compound & symmetry & system & method & remark & result \\
\hline
Lu-V-Cd compound LuVCd & Fmm2, No. 42 & - & SCAN & doubtful: it includes the strain energy of another functional's geometry & formation energy -0.1 eV atom⁻¹ \\
C15 ZrV2 & Fd-3m & -3.6% biaxial strain in the (001) plane, other dimensions held & r²SCAN+rVV10 & - & mean density of states in a window of roughly ±0.2 eV centred on E_F 1.623 states/eV per atom; strain-induced change in total energy 44.20 meV/atom; direction-averaged in-plane stress σ_ip (positive for tension) -12.97 GPa \\